First-principles data

crystal	space group	theory	result
NiPdGaF₆	C2/c	r2SCAN+U	hull distance 139 meV atom⁻¹; theoretical density 4.83 g cm⁻³
SrPuF₅	C2/c	r2SCAN+U	hull distance 63 meV atom⁻¹; theoretical density 6.87 g cm⁻³
Mg₄SnGe	P4/mmm	DFT-r2SCAN	hull distance 17 meV atom⁻¹; cohesive energy (E_coh) 2.62 eV atom⁻¹; theoretical density 3.38 g cm⁻³; energy of formation including the spin-orbit interaction -0.289 eV atom⁻¹
Rb2HgB9Se9	P-1	DFT-r2SCAN	hull distance 0.0 meV atom⁻¹; cohesive energy (E_coh) 4.35 eV atom⁻¹; theoretical density 3.81 g cm⁻³; energy of formation including the spin-orbit interaction -0.518 eV atom⁻¹